DFT results

Q: What does r2SCAN+SOC give for the (10-10) surface of La$_{2}$Cu$_{6}$P$_{3}$ [P-62m] (film 18.5 angstroms in thickness)?
A: The DOS within ~0.2 eV of E$_{F}$ is 0.379 states/eV per atom.

Task: estimate the DFT-HSE06 result for the (0001) surface of Fe3As [P63/mmc] (8.4 Å film).
Answer: work function 4.43 eV

Task: estimate the DFT-PBEsol result for substitutional cadmium on the indium site (next to 1 As and 3 P) in In$_{2}$GaP$_{2}$As [Cm] (1/12 substitution).
Answer: substitution energy 0.81 eV

Q: What does PBEsol+DMFT give for Mg substituting for Ti (site 2 of 2) in Ti2Ir2Co2ZnGa [P-4m2] (1 in 8)?
A: The largest long-lived d-shell local moment in the paramagnetic state is 0.316 μ_B and the largest instantaneous d-shell magnetic moment is 1.560 μ_B.

Q: What does r2SCAN+rVV10 give for substitutional tantalum on the vanadium site (site 2 of 3) in V$_{5}$Mn$_{6}$Ga [C2/m] (1/10 substitution) (remark: doubtful)?
A: The DOS within ~0.4 eV of E$_{F}$ is 0.561 states/eV per atom, the spin polarization near E$_{F}$ is 4.71 %, the net spin magnetisation per cell is 9.58 μ_B and the maximum site-projected spin moment is 2.881 μ_B.

Task: estimate the r2SCAN+rVV10 result for a sheet of Ge2Sb2Se5 [P-3m1] (2 layers).
Answer: nearest-neighbor distance averaged over all atoms 2.789 Å, out-of-plane distance between the outermost atoms 29.53 Å and mean layer spacing 16.21 Å

Task: estimate the DFT-PBEsol result for substitutional gallium on the silicon site (site 1 of 4) in Sn$_{4}$Si$_{4}$C$_{3}$Ge$_{5}$ [P1] (1/8 substitution) (remark: doubtful: it relaxed to a cell whose proportions differ from the given one's by over 8%).
Answer: DOS within ~0.4 eV of E$_{F}$ 0.110 states/eV per atom

Q: What does HISS give for F substituting for O in MgLa2YO [P4/mmm] (1 in 6)?
A: The DOS within ~0.4 eV of E$_{F}$ is 0.700 states/eV per atom.

Task: estimate the r2SCAN+D3(BJ) result for Ta substituting for Hf in HfZr2S6 [R-3] (1 in 4).
Answer: a-axis lattice constant 6.284 Å, unit cell dimension c 17.57 Å, ⟨d$_{NN}$⟩ (dopant site, 6-fold coordination) 2.465 Å and relative change in volume per atom -1.554 %

Task: estimate the DFT-HSE06 result for AgNCO [R-3].
Answer: theoretical maximum gap around the Fermi energy 4.230 eV and theoretical electronic gap between occupied and empty levels 4.230 eV

Q: What does DFT-r2SCAN give for a neutral vacant zinc site (site 1 of 3) in La$_{2}$AgZn$_{4}$Ge$_{3}$ [P-4m2] (supercell of 30 atoms)?
A: The mean radial displacement of the defect's first coordination shell (positive outward) is -0.044 Å and the maximum change in position of a host atom is 0.098 Å.

Task: estimate the DFT-HSE06 result for the (0001) surface of ScHf$_{2}$Zr$_{4}$ [R-3m] (film 17.9 angstroms in thickness).
Answer: work function 4.51 eV